Computed values

amorphous InGaZnO4 (a-InGaZnO4), O atom (bonded to 2 In, 1 Ga and 1 Zn at 1.98 to 2.15 Å), defect-free, melt-quenched sample 1 | HSE06 on r2SCAN geometries (remark: such values missed their lab check; a learned potential made the glass) | quadrupole coupling C_Q of ¹⁷O: 1.92 MHz